formula	case	functional	remark	initial-state O 1s binding energy relative to the average for oxygen in the defect-free film [eV]	initial-state ΔBE(O 1s) vs. the same atom without the defect [eV]
amorphous In-Ga-Zn oxide (In:Ga:Zn = 3:2:1)	O atom (bonded to 1 In and 2 Ga; 3.16 Å from the defect) at an O vacancy (charge +2; the missing O was bonded to 1 In and 2 Ga; nearest metals In at 2.2 Å, Ga at 2.4 Å, Ga at 3.2 Å, In at 3.7 Å and Ga at 3.8 Å)	r2SCAN	not checked against measurements; a learned potential made the glass; without the cell's charged background, about 0.2 eV higher per unit of positive charge; with the core hole its sign may differ	0.25	0.27
a-InZnO (In:Zn = 2:1)	O atom (bonded to 2 In and 2 Zn; 2.84 Å from the defect) at an O vacancy holding one H (charge +1; as H on metal; the missing O was bonded to 3 In; nearest metals In at 2.1 Å, In at 2.2 Å, In at 2.5 Å, Zn at 3.1 Å and Zn at 3.1 Å)	r2SCAN	not checked against measurements; a learned potential made the glass; without the cell's charged background, about 0.2 eV higher per unit of positive charge; with the core hole its sign may differ	0.40	0.25
melt-quenched amorphous InGaZnO4 (quench rate 3 K/ps)	O atom (bonded to 1 In, 2 Ga and 1 Zn; 2.93 Å from the defect) at an O vacancy with one H 2.9 Å away (charge -1; as H on metal; the missing O was bonded to 3 In; the metals nearest to the vacant site are In at 1.9 Å, In at 1.9 Å, In at 2.0 Å, Zn at 2.9 Å and Ga at 3.5 Å)	r2SCAN	not checked against measurements; a learned potential made the glass; metals trap two of the electrons, and in HSE06 such forms are almost never as stable as charge +1; includes a lasting rearrangement of the glass; without the cell's charged background, about 0.2 eV higher per unit of positive charge; with the core hole its sign may differ	0.14	0.06
In-Ga-Zn oxide (amorphous, 10:1:1 metal atomic ratio)	O atom (bonded to 3 In; 2.70 Å from the defect) at an O vacancy (charge +2; the missing O was bonded to 4 In; nearest metals In at 2.3 Å, In at 2.5 Å, In at 2.5 Å, In at 3.1 Å and In at 3.6 Å)	r2SCAN	not checked against measurements; a learned potential made the glass; without the cell's charged background, about 0.2 eV higher per unit of positive charge; with the core hole its sign may differ	-0.26	0.08
amorphous In-Zn oxide (In:Zn = 1:1)	O atom (bonded to 2 In and 3 Zn; to 2 In and 2 Zn without the defect; 3.15 Å from the defect) at an O vacancy (charge +2; the missing O was bonded to 2 In and 2 Zn; nearest metals In at 2.1 Å, In at 2.2 Å, Zn at 2.4 Å, Zn at 2.7 Å and Zn at 3.3 Å)	r2SCAN	not checked against measurements; a learned potential made the glass; without the cell's charged background, about 0.2 eV higher per unit of positive charge; with the core hole its sign may differ	0.10	0.17
In-Ga-Zn oxide (amorphous, 2:3:1 metal atomic ratio)	O atom (bonded to 1 In, 1 Ga and 1 Zn; 3.01 Å from the defect) at an O vacancy with one H 2.5 Å away (charge -1; as H on metal; the missing O was bonded to 2 In, 1 Ga and 1 Zn; the metals nearest to the vacant site are In at 1.6 Å, Ga at 1.7 Å, Zn at 2.3 Å, In at 2.6 Å and In at 3.5 Å)	r2SCAN	not checked against measurements; a learned potential made the glass; metals trap two of the electrons, and in HSE06 such forms are almost never as stable as charge +1; without the cell's charged background, about 0.2 eV higher per unit of positive charge; with the core hole its sign may differ	-0.26	-0.28
a-InGaO (In:Ga = 2:1)	O atom (bonded to 2 In and 1 Ga; 2.60 Å from the defect) at an O vacancy holding one H (charge -1; as H on metal; the missing O was bonded to 2 In and 1 Ga; nearest metals Ga at 1.6 Å, In at 1.9 Å, In at 2.4 Å, In at 3.1 Å and Ga at 3.1 Å)	r2SCAN	not checked against measurements; a learned potential made the glass; metals trap two of the electrons, and in HSE06 such forms are almost never as stable as charge +1; without the cell's charged background, about 0.2 eV higher per unit of positive charge; with the core hole its sign may differ	-0.69	-0.14
amorphous In-Ga-Zn oxide (In:Ga:Zn = 3:1:2)	O atom (bonded to 3 In and 1 Zn; 3.37 Å from the defect) at an O vacancy holding one H (charge -1; as H on metal; the missing O was bonded to 1 In and 2 Zn; nearest metals Zn at 1.8 Å, In at 1.9 Å, Zn at 1.9 Å, In at 3.1 Å and Ga at 3.5 Å)	r2SCAN	not checked against measurements; a learned potential made the glass; it may ionize in a larger cell; metals trap two of the electrons, and in HSE06 such forms are almost never as stable as charge +1; without the cell's charged background, about 0.2 eV higher per unit of positive charge; with the core hole its sign may differ	-0.30	-0.14